Calculations on chalcopyrite ZGP (space group I-42d) with revPBE yield an ω_max(Γ) with LO-TO splitting of 374 cm⁻¹.
With r2SCAN+U, harmonic, we obtain for cubic zinc chromite (ZnCr2O4) (space group Fd-3m) (remark: with Born charges and ε∞ in PBEsol+U) an ω_max(Γ) with LO-TO splitting of 689 cm⁻¹.
Calculations on monoclinic copper(II) oxide (space group C2/c) with r2SCAN+D4 (remark: with HSE06's ε∞) yield an ω_max(Γ) with LO-TO splitting of 652 cm⁻¹.
Calculations on kyawthuite (bismuth antimonate) with HSE yield an ω_max(Γ) with LO-TO splitting of 801 cm⁻¹.